[DD-r²SCAN] hafnium zirconium oxide HfZrO4 (Pc, monoclinic), Au_Hf, total spin moment of 0 μB in the +1 charge state and 1 μB in the 0 charge state (remark: the host also self-traps holes; such values missed their lab check): vertical emission energy for radiative hole capture at charge state 0 = 0.15 eV, E_abs for hole photoemission to the valence band from q = +1 (vertical) = 3.32 eV
[PBEsol at r²SCAN's lattice] alpha-quartz GeO2 (P3_121, trigonal), Si_Ge, charge 0, C2 symmetry, local vibrational mode: the 2nd highest of 10 (remark: its lab check passed, but had no case like this; may lie within the host's longitudinal optical band): wave number within the harmonic approximation = 988 cm⁻¹
[r²SCAN-D4//ωB97X-D3(BJ)] gas-phase oxidative addition Ir(EtCp)(CO) + NH3 → IrH(EtCp)(NH2)(CO) (remark: the same calculation in ωB97M-V missed its lab check on activation energies; strong spin-orbit coupling is left out): enthalpy of activation at 298 K (singlet pathway, from separated reactants) = -48.0 kJ mol⁻¹
[HSE06 hybrid DFT] O interstitial near where Al2SiO5 meets the (0001) face of GaN, 3.1 Å into the amorphous Al2SiO5 from interface 2, the N face, (000-1), of GaN against Al2SiO5, bonded to 1 Al + 1 O at charge +1, bonded to 1 Al + 1 Si at charge -2 (remark: one site in one model; the defect moves or rebonds away from this site; this method missed its lab check): effective U for charge state 0 = 1.83 eV
[HSE06 (partly with r²SCAN force constants) + T-matrix] 3C-SiC (F-43m, cubic), Pb_C, charge state q = 0 (remark: not checked against measurements): lowest resonance frequency of phonon scattering from scattering phase shifts, sharp and broad resonances alike = 3.0 THz
[HSE06 hybrid DFT] beta-Si3N4, Hf_Si-C_Si complex, charge -1, spin 1/2, about Cs symmetry, nucleus: N with 1 C at 1.38 Å, 1 Si at 1.69 Å and 1 Hf at 2.03 Å, 1.38 Å from the atom with the most spin: ¹⁴N principal hyperfine coupling constant (smallest in magnitude) = -2.10 MHz, principal component of A(¹⁴N) with the second-largest magnitude = -6.88 MHz, principal ¹⁴N hyperfine coupling constant of largest magnitude = -7.25 MHz, core-polarization correction to the ¹⁴N Fermi-contact hyperfine coupling = -0.25 MHz
[rev-vdW-DF2] layer of atomic O on the Si-terminated hexagonal MoSi2(10-11) surface, 9.8 O atoms per nm² (remark: this method missed its lab check on pure metals; the layer reconstructs the surface, and other reconstructions may be lower): integral adsorption energy per O atom relative to gaseous H2O − H2, negative if exothermic = -1.34 eV
[PBE0-D3(BJ)//ωB97X-D3(BJ)] reaction Ti(CH3CH(CH3)O)4(g) + Si2H6(g) → Ti(CH3CH(CH3)O)3(SiH3)(g) + SiH3OCH(CH3)2(g) (remark: not checked against measurements): enthalpy of reaction at 298 K = 54.8 kJ mol⁻¹
[RPBE//r²SCAN+rVV10] O-adsorbed Rh(111) (θ = 12.1 O/nm², initially adsorbate-free surface), reaction O(g) → O(surface), surface area of 0.75 nm² per cell (remark: r2SCAN+rVV10 missed its lab check; a rebuilt layer, which a real surface needn't reach; r2SCAN+rVV10's magnetism here may be an artefact): mean reaction energy between zero coverage and this coverage = -4.01 eV
[ωB97X-D3(BJ)] the gas-phase oxidative addition Rh(Me-amd)(CO)2 + CH4 → RhH(Me-amd)(CH3)(CO)2, Me-amd: N,N'-dimethylacetamidinate: Rh Hirshfeld charge (product) = 0.36 e
[optB88-vdW on rev-vdW-DF2 geometries] bare (111)-oriented aluminum surface, ordered monolayer of the thiol C6H6S (R-SH → RS* + ½ H2, R = phenyl), 4.15 molecules per square nanometre, with 2 in the computational cell (remark: this kind of calculation missed its lab check; such changes were mostly too negative; noisy by about 0.05 eV; a thicker slab binds a little more weakly): Φ_coated − Φ_uncoated = -0.60 eV
[r²SCAN+rVV10] hydrogen-terminated germanium (111) with one Ge-H bond per top-layer atom, etch step (*Ge)GeH2Cl + HCl(g) → *GeH + GeH2Cl2(g) (HCl breaking the last Ge-Ge back bond), simulation cell of 1.25 nm² (remark: its k-points omit Γ, so the gap may be too wide): lowest unoccupied energy level of the slab relative to vacuum after the reaction step and removal of any gaseous product = -3.20 eV
[PBEsol ΔSCF on r²SCAN+rVV10 geometries] amorphous Al2O3 with 7.2 OH groups/nm², surface O atom (bonded to 2 Al; accepting an H bond from N; 2.3 Å below the adsorbate-free surface's top heavy atom) beside reacted Zr(NEtMe)4 (turned into C12H33N4Zr (with H from the slab, on O)), coverage 0.45 × 10¹⁴ cm⁻² (remark: its lab check passed, but had no case like this; one small patch, and a learned potential made the glass; the surface is metastable, as it has a lower form; other products may be lower): O 1s binding energy (referenced to the vacuum level of the adsorbate-free surface, calibrated to one measured line) = 535.37 eV, O 1s binding energy shift relative to the substrate peak = -0.67 eV
[r2SCAN meta-GGA] amorphous multicomponent oxide with In, Ga and Zn cations in a mole ratio of 5:1:3, O atom (bonded to 1 In, 1 Ga and 2 Zn at 1.98 to 2.16 Å), defect-free quenched configuration #5 (remark: such values missed their lab check; a learned potential made the glass): C_Q (e²qQ/h) of ¹⁷O = 2.26 MHz, quadrupole asymmetry parameter η = 0.80
[HSE06 hybrid DFT] amorphous InGaZnO4 containing an O_i defect, at a site where it rests at charge 0 as a peroxide ion, with O bonded to Ga at 2.04 Å, Zn at 2.16 Å, In at 2.27 Å, and O bonded to Ga at 2.06 Å, Ga at 2.15 Å, In at 2.42 Å (remark: a learned potential made the glass; not checked against measurements, and a related check on crystals missed; a single hole may be bound too weakly; one site in one model; includes a lasting rearrangement of the glass; a lower form of another sort isn't counted): transition level ε(2−/−) measured down from the CBM = 1.46 eV, transition level ε(2−/−) measured from the VBM = 1.12 eV
[PBEsol ΔSCF on r²SCAN+rVV10 geometries] hydroxylated monoclinic HfO2(-111) surface (2.3 terminal OH/nm², 2.3 bridging OH/nm²), surface Hf atom (bonded to 6 O, and to S of the adsorbate; 1.6 Å below the adsorbate-free surface's top heavy atom) beside reacted COS (turned into CHO2S (with OH from the slab, on Hf)), coverage 0.76 × 10¹⁴ cm⁻² (remark: its lab check passed, but had no case like this; its calibration, in a metal, may not carry over; other products may be lower; less sure for a transition metal in a compound): Hf 4f7/2 binding energy (referenced to the vacuum level of the adsorbate-free surface, calibrated to one measured line) = 21.13 eV